DFT results

Compound  Symmetry  Theory  ΔHf [eV per atom]
ordered GaP₀.₇₅As₀.₂₅  R3m, no. 160  PBEsol  -0.37
NaTl-type LiZn  Fd3̄m, no. 227  PBE+D4  -0.19